Calculated properties

r²SCAN+rVV10 predicts that the etch step (*Si)(*SiH)2SiH + H(g) → Si-H-Si, with the radical bridging the two atoms whose bond has parted (H• breaking the Si-Si chain bond) on Si(110), with one H on each top Si atom (1.25 nm² cell) (remark: not checked against measurements) has an E_rxn (product minus isolated reactants) of -0.48 eV.

LAK with a full core hole on r²SCAN geometries gives an O atom (neighbours Ga at 1.91 Å (which has 5 O), In at 2.06 Å (5 O), In at 2.15 Å (5 O); 3.54 Å from the defect) at an O vacancy (charge 0; the missing O was bonded to 1 In, 2 Ga and 1 Zn; nearest metals Ga at 1.5 Å, Zn at 1.8 Å, In at 2.3 Å, Ga at 2.8 Å and Zn at 3.1 Å) in non-crystalline In–Ga–Zn oxide with [In]:[Ga]:[Zn] = 1:4:1 (1 eV broadening, energies calibrated against the measured ZnO peak) (remark: not checked against measurements; a learned potential made the glass) an O K-edge absorption intensity at the top of peak 1 of 2 (as a cross section) of 0.75 Mb and an O K-edge XAS peak cross-section (peak 2 of 2) of 0.80 Mb.

ωB97M-V/SMD//B3LYP-D4 gives the aqueous cleavage of the Si-B bond of SiF3-BH3⁻ (a cluster model of boron-doped silicon) by F⁻ (microsolvated by 3 extra waters, 1 mol/L etchant, associative route) (remark: this method missed its lab check; the change with temperature is unreliable; continuum solvation is poor at so high a charge) a Gibbs energy of activation at 80 °C taken as the largest increase from the reactants or any preceding minimum of 150.8 kJ mol⁻¹ and a log10 of the reaction rate per bond in 1/s from the Eyring equation at 80 °C with 1 M etchant of -9.4.

hybrid DFT (HSE06) gives Al on Y's site next to interstitial H in cubic Y2O3 (Ia-3) (charge 0, spin 1/2, on the Y site with 6 O at a mean 2.28 Å, about C1 symmetry, nucleus: O with 4 Y at 2.27 to 2.28 Å and 1 H at 2.59 Å, 2.59 Å from the atom with the most spin) (remark: this charge is never the stable one) a p-orbital spin population in the atom's PAW sphere of 0.032 electrons.

DFT (r2SCAN) gives an In atom (bonded to 5 O; 3.94 Å from the defect) at an O vacancy (charge +2; the missing O was bonded to 1 In, 1 Ga and 2 Zn; nearest metals Ga at 2.0 Å, Zn at 2.1 Å, Zn at 2.5 Å, In at 2.7 Å and Ga at 3.5 Å) in amorphous In-Ga-Zn oxide (In:Ga:Zn = 1:3:2) (remark: such values missed their lab check, which had only other elements; a learned potential made the glass; includes a lasting rearrangement of the glass) a quadrupole coupling constant C_Q of ¹¹⁵In of 201 MHz and an electric field gradient asymmetry parameter of 0.39.

PBEsol ΔSCF on r²SCAN geometries gives a missing O atom complexed with a Mg dopant on a Zr site in monoclinic zirconia (P2_1/c) (charge -2, on the O site with 4 Zr at 2.15 to 2.27 Å, atom: Mg with 6 O at 2.02 to 2.43 Å, part of the defect) (remark: such values missed their lab check, which had only other elements; the frozen core may make Mg's shifts 10 to 20% too large) a Mg 2p BE shift referenced to the magnesium-on-zirconium defect with charge -2 of -0.17 eV.

r²SCAN on HSE06 geometries gives an Ag dopant on a Si site in zinc-blende silicon carbide (3C polytype, charge 0, spin 3/2, about Td symmetry, nucleus: C with 3 Si at 1.85 Å and 1 Ag at 2.14 Å, 2.14 Å from the atom with the most spin, mean of 4 alike) an atomic spin population (Voronoi partitioning) of 0.429 electrons.

DFT (r2SCAN) gives an O atom (bonded to 3 Ga; 2.76 Å from the defect) (the lower in coupling of 2 such) at an O vacancy holding one H (charge +1; as H on metal; the missing O was bonded to 3 Ga; nearest metals Ga at 1.9 Å, Ga at 2.2 Å, Ga at 2.6 Å, Ga at 2.7 Å and Ga at 2.9 Å) in Ga2O3 with an amorphous structure (remark: such values missed their lab check; a learned potential made the glass) a C_Q(¹⁷O) of 4.60 MHz and an electric field gradient asymmetry parameter of 0.36.

LAK on r²SCAN geometries predicts that an O atom (bonded to 2 In and 2 Zn at 1.92 to 2.21 Å) in a-InGaZnO4 model prepared by cooling at 3 K/ps (no defects, quench #6) (remark: such values missed their lab check; a learned potential made the glass) has a C_Q(¹⁷O) of 2.24 MHz.

r²SCAN+rVV10//rev-vdW-DF2 gives H transfer from adsorbed CH3CH(CH3)NCH2 to the Ni/Si-terminated NiSi(010) surface (unit cell with b < a < c) to give CH3CH(CH3)NCH* and H* (remark: not checked against measurements) a ΔEr (each adsorbed species calculated separately) of 0.19 eV.

G0W0@ωB97X-D3(BJ)//ωB97X-D3(BJ) gives gaseous TaHCl2 (name: dichlorohydridotantalum) (remark: not checked against measurements) a binding energy of occupied level 1, counted from the highest, with levels of like energy grouped of 7.9 eV, a binding energy of occupied level 2, counted from the highest, with levels of like energy grouped of 8.6 eV, a binding energy of occupied level 3, counted from the highest, with levels of like energy grouped of 11.4 eV, a binding energy of occupied level 4, counted from the highest, with levels of like energy grouped of 11.8 eV, a binding energy of occupied level 5, counted from the highest, with levels of like energy grouped of 12.6 eV and a binding energy of occupied level 6, counted from the highest, with levels of like energy grouped of 12.9 eV.

hybrid DFT (HSE06) gives a regular Si atom (as a self-trapping site) near the interface of SiO2 on Si3N4 (at a depth of 2.4 Å in amorphous Si3N4 from interface 1, 4-fold coordinated by N) (remark: one site in one model; the glass itself may hold the carrier; this method missed its lab check) a trap energy ET − EV for the -1/-2 transition, with respect to the a-Si3N4 valence band of 4.19 eV, an E_CBM(a-Si3N4) − ε(-1/-2) of 0.25 eV, a trap energy ET − EV for the -1/-2 transition, with respect to the a-SiO2 valence band of 6.61 eV and an E_CBM(a-SiO2) − ε(-1/-2) of 0.86 eV.

r²SCAN+rVV10 predicts that a C atom (in C2H4O; bonded to H, O and C, and to C of the surface) of reacted MeCHO (turned into C3H7O (with CH3 from the slab, on Si)) on TMS-silylated amorphous SiO2 with 2.1 O-SiMe3 and 2.1 OH per nm² (surface coverage 0.69 nm⁻²) (remark: one small patch, and a learned potential made the glass; the surface is metastable, as it has a lower form; other products may be lower) has a C-H bond distance of 1.10 Å, a C-O bond distance of 1.44 Å, an internuclear distance of the carbon-carbon bond of 1.52 Å, a C–C_surf bond length of 1.52 Å and a height h above the top non-H atom of the adsorbate-free slab of 0.5 Å.

r²SCAN+rVV10 predicts that a shorted capacitor of wurtzite Ga0.67Sc0.33N (0001) between N-ended ZrN(111) electrodes (8 cation planes thick, ordered alloy with zigzag chains of the rarer cation, rock-salt ZrN strained to fit the film, abrupt single-domain model, planes counted from the interface that the polarization points away from) (remark: not checked against measurements; an electrode reconstructed) has an out-of-plane polar cation–anion displacement δz in cation plane 1 of 0.52 Å, an out-of-plane polar cation–anion displacement δz in cation plane 2 of 0.52 Å, an out-of-plane polar cation–anion displacement δz in cation plane 3 of 0.54 Å, an out-of-plane polar cation–anion displacement δz in cation plane 4 of 0.55 Å, an out-of-plane polar cation–anion displacement δz in cation plane 5 of 0.55 Å and an out-of-plane polar cation–anion displacement δz in cation plane 6 of 0.54 Å.

r²SCAN+rVV10//rev-vdW-DF2 gives the reaction N2O* → NO* + N* on Pt(111) (remark: the same calculation in rev-vdW-DF2 missed its lab check; an earlier saddle may be higher) an Ea from the adsorbed reactant of 0.27 eV and a saddle-point energy with respect to the gaseous reactant of -0.05 eV.

DD-PBE0 on HSE06 geometries gives Mg on C's site next to interstitial H in C (Fd-3m) (charge 0, spin 1/2, about Cs symmetry, nucleus: C with 4 C at 1.50 to 1.55 Å, 2.33 Å from the atom with the most spin, mean of 2 alike) a ¹³C isotropic hyperfine parameter a_iso of 13.3 MHz, a dipolar ¹³C hyperfine coupling constant T (A∥ = a_iso + 2T) of 2.73 MHz and an atomic spin population (Voronoi partitioning) of 0.019 electrons.

r²SCAN+rVV10//rev-vdW-DF2 predicts that the reaction SiH3Br* → SiH3* + Br* on Si-terminated ZrSi2(021) (axes c < a < b) (remark: not checked against measurements) has a ΔEr (each adsorbed species calculated separately) of -1.84 eV.

optB88-vdW//rev-vdW-DF2 predicts that surface step Ta(N(CH3)2)5(NH3)* → Ta(N(CH3)2)4(NH3)* + N(CH3)2*, ε-TaN(10-11), N termination (remark: the same calculation in rev-vdW-DF2 missed its lab check) has an Ea from the adsorbed reactant of 0.00 eV.

ωB97M-V/SMD//B3LYP-D4 gives the aqueous cleavage of the Al-N bond of Al(NH2)2(NH3)-NHAl(NH2)2(NH3) (a cluster model of AlN) by H2O2 (keeping its O-O bond) (3 further explicit waters, etchant at 1 mol/L, an alternative to the lowest path found, a path on which the metal first binds the new group) (remark: this method missed its lab check; the metal has fewer neighbors than in many solids, so may react far more easily than its film; the metal may hold too few waters; ωB97M-V's barriers on metals are below measured ones; forms with a further bridge, which can be much lower, were left out) a Gibbs energy of activation at 25 °C taken as the largest increase from the reactants or any preceding minimum of 57.5 kJ mol⁻¹.

DFT-PBEsol predicts that Ca-doped polar orthorhombic (Pca2_1) HfO2 with Ca on 3.12% of cation sites, compensating vacancies on 1.56% and uncompensated vacancies on 3.12% of the O sites (fully relaxed, one Hf31CaO61 special quasirandom structure (SQS), single-domain, x_1 along the long axis and x_3 along P, with P referenced to fluorite) (remark: not checked against measurements) has a piezoelectric tensor component e33 of -1.43 C/m², a piezoelectric tensor component e31 of -1.23 C/m², a piezoelectric tensor component e32 of -1.30 C/m², a piezoelectric tensor component e15 of -0.18 C/m² and a piezoelectric tensor component e24 of 0.60 C/m².

HISS gives an O vacancy with 2 N in place of 2 O beside it near the interface of Al2O3 on Al0.25Ga0.75N(0001) (a-Al2O3/Al0.25Ga0.75N(0001) Ga-face, interface 1, 0.8 Å into the a-Al2O3) (remark: one site in one model; the same calculation in HSE06 missed its lab check) a thermodynamic charge-state transition energy (+3/+1) from the valence band top of Al0.25Ga0.75N of 0.89 eV, a thermodynamic charge-state transition energy (+1/0) from the valence band top of Al0.25Ga0.75N of 2.04 eV and a thermodynamic charge-state transition energy (0/-2) from the valence band top of Al0.25Ga0.75N of 3.98 eV.

PBEsol ΔSCF on r²SCAN+rVV10 geometries predicts that an F atom (bonded to Mg of the surface; one of 2 alike) of reacted NF3 (split into FN (on Mg and O) and 2 × F (on Mg)) on bare MgO (100) substrate (surface coverage 0.71 nm⁻²) (remark: not checked against measurements; other products may be lower; less sure, as electrons probably drifted into a level that the hole pulls down) has an EB(F 1s) − EB(F 1s, F bonded to N in NF3 gas) of -7.81 eV.

collision theory for hard spheres 5 Å across predicts that WBr5 + GeH2 → W(GeH2Br)Br4 (insertion, gas phase) (remark: not checked against measurements; no saddle was found, and the real rate may be far lower; may be far slower at low pressure) has a log10 k∞ at 100 °C (upper limit, k∞ in cm³ molecule⁻¹ s⁻¹) of -9.6, a log10 k∞ at 200 °C (upper limit, k∞ in cm³ molecule⁻¹ s⁻¹) of -9.5, a log10 k∞ at 300 °C (upper limit, k∞ in cm³ molecule⁻¹ s⁻¹) of -9.5 and a log10 k∞ at 400 °C (upper limit, k∞ in cm³ molecule⁻¹ s⁻¹) of -9.4.

hybrid DFT (HSE06) gives a Ta dopant on a Ga site in zinc-blende gallium phosphide (charge 0, spin 1, about Td symmetry, nucleus: P with 3 Ga at 2.37 Å and 1 Ta at 2.42 Å, 2.42 Å from the atom with the most spin, mean of 4 alike) an atomic spin population (Voronoi partitioning) of 0.043 electrons, a l = 0 projected spin population in the atom's PAW sphere of -0.006 electrons, a p-orbital spin population in the atom's PAW sphere of -0.031 electrons and a d-projected spin magnetization within the atom's PAW sphere of 0.019 electrons.